According to WC, the (10-10) surface of Mg6Y2Zr (space group P6/mmm) (7.7 Å film) has a surface energy γ of 1.07 J m-2.

According to GGA-PBEsol, a (11-20)-oriented surface of PdBaSbO6 (space group P312, trigonal) (7.9 Å film) has a work function of 6.49 eV.

According to GGA-PBEsol, sodium tetrafluoroaluminate (space group P2_1/m, monoclinic) has a lattice parameter a of 3.655 Å, a b lattice parameter of 5.290 Å and a c-axis length of 7.738 Å.

At the r²SCAN level, Rh5IrW2 (space group Amm2, orthorhombic) shows a density of states N(E) averaged over approximately EF ± 0.4 eV of 0.664 states/eV per atom, a Hill shear modulus of 157.0 GPa, an E_VRH of 405.4 GPa, a νH of 0.291, a longitudinal wave velocity of the polycrystalline aggregate of 5.808 km/s and a transverse sound velocity vt of the polycrystalline aggregate of 3.151 km/s.

At the r²SCAN level, the (11-20) surface of Zr2AlC (space group R-3m) (8.2 Å film) shows a mean nearest-neighbour distance of 2.383 Å, a slab thickness between the outermost nuclei of 6.492 Å and a min. internuclear distance of 2.171 Å.

According to r²SCAN, RhFe5Hf6 (space group C2/m, monoclinic) has a density of states N(E) averaged over approximately EF ± 0.4 eV of 0.483 states/eV per atom, a spin polarization around the Fermi energy of 42.88 % and a largest local magnetic moment (spin contribution) of 0.889 μ_B.

At the HSE12s level, the (001) surface of NiAl12 (space group Im-3) (3.7 Å film) shows a work function of 3.99 eV.

According to HSE06, a neutral K vacancy (18-fold site) in K3Au3As2 (space group R-3m) (32-atom cell, from the pure elements) (remark: doubtful: it includes the strain energy of another functional's geometry) has a formation enthalpy of 2.12 eV.

According to r²SCAN, Ti3PtSe6 (space group R-3) has a lattice parameter a of 6.206 Å and a c-axis length of 18.34 Å.

According to r²SCAN, a (010)-oriented surface of Mn2Ca2P2N (space group C2/m, monoclinic) (7.4 Å film) (remark: doubtful) has a total magnetic moment per atom of 0.15 μ_B/atom.

At the rVV10 level, TiBr2I (space group Ama2) shows an E_form of -1.40 eV per atom.

At the HSE12 level, the neutral Vac(Ag) defect (16-fold site) in Ag5Sr (space group F-43m, cubic) (24-atom cell) shows a density of states N(E) averaged over approximately EF ± 0.4 eV of 0.282 states/eV per atom.

At the PET-OMat-S (machine-learned potential) level, PdRh4Ti3 (space group P4/mmm, tetragonal) shows a volume per atom of 14.9 Å3/atom.

At the optB88-vdW level, Ga3Ag8 (space group C2/m, monoclinic) (remark: doubtful: it includes the strain energy of another functional's geometry) shows an E_form of 0.02 eV per atom.

At the r2SCAN+D3(BJ) level, La2Ir (space group P-3m1) shows a density of states N(E) averaged over approximately EF ± 0.4 eV of 0.825 states/eV per atom.

According to LDA, a (100)-oriented surface of Zr3SiN (space group Cmcm, orthorhombic) (6.9 Å film) (remark: doubtful: it includes the strain energy of another functional's geometry) has a surface energy γ of 2.57 J m-2.

At the HSE06 level, a (010)-oriented surface of VNbHf2N4 (space group Cm, monoclinic) (6.2 Å film) shows a density of states N(E) averaged over approximately EF ± 0.2 eV of 0.222 states/eV per atom.

According to HSE06, a (100)-oriented surface of SnNi6Te2 (space group I4mm, tetragonal) (7.5 Å film) has a work function of 4.56 eV.

At the HSE06 level, PdIr2Fe (space group R-3m, rhombohedral) shows a density of states N(E) averaged over approximately EF ± 0.2 eV of 0.625 states/eV per atom, a spin polarization around the Fermi energy of -13.66 % and a largest local magnetic moment (spin contribution) of 3.479 μ_B.

At the HSE06 level, CsCl-type potassium fluoride shows an E_form of -2.71 eV per atom. In experiments on KF (Fm-3m), the formation enthalpy is -567.3 kJ/mol (298 K).

According to BEEF-vdW, NdIrSi3 (space group I4mm) (remark: doubtful: it includes the strain energy of another functional's geometry) has an E_form of -0.77 eV per atom.

At the GGA-PBEsol level, a (11-20)-oriented surface of InCu2Mg (space group P6_3/mmc, hexagonal) (10.9 Å film) shows a work function of 4.50 eV.

According to HSE06, the In(Ti) defect in Pd3Ti2 (space group C2/m, monoclinic) (1 in 12) (remark: doubtful) has a density of states N(E) averaged over approximately EF ± 0.4 eV of 0.473 states/eV per atom.

At the r²SCAN level, a (100)-oriented surface of AlCuNi2 (space group I4/mmm, tetragonal) (5.6 Å film) shows a work function of 4.66 eV.

At the r²SCAN level, Ni7Pt4Fe5 (space group Pmmm, orthorhombic) shows a bulk modulus of 210 GPa.

According to GGA-PBEsol, Zn4BeS5 (space group I-4m2, tetragonal) has a bulk modulus of 82 GPa.

According to r2SCAN+D3(BJ)-ATM, the (11-20) surface of MgCdSTe (space group R3m) (10.8 Å film) has an electron affinity (EA) of 3.65 eV.

At the SevenNet-0 (machine-learned potential) level, the Nb(Si) defect in 1T-silicon ditelluride (1 in 18) (remark: doubtful: it includes the strain energy of another functional's geometry) shows a ΔE_sub of -1.67 eV.

According to r2SCAN+D3(BJ), Zr2TaTe6 (space group C2/m) has a volume per atom of 29.4 Å3/atom.

According to MS-PBEl, the (10-11) surface of MgPd6Ga8 (space group R-3) (11.8 Å film) has a density of states N(E) averaged over approximately EF ± 0.2 eV of 0.293 states/eV per atom.

At the GGA-PBEsol level, the (100) surface of VNbO4 (space group P-421m) (9.4 Å film) shows a surface energy γ of 1.06 J m-2.

At the GGA-PBEsol level, ordered In0.2Al0.8P (space group I-4, tetragonal) shows an orientationally averaged effective hole mass (harmonic average) of 0.319 m₀, a Hill shear modulus of 42.75 GPa, an E_VRH of 109.4 GPa, an elastic stiffness coefficient c11 of 130.7 GPa and an elastic stiffness coefficient c12 of 53.79 GPa.